Computed values

formula; symmetry; theory; formation enthalpy [eV/atom]
tetragonal CsRb2KF4; P4/mmm; BEEF-vdW; -2.79
orthorhombic Th3Rh; Cmcm; r²SCAN; -0.51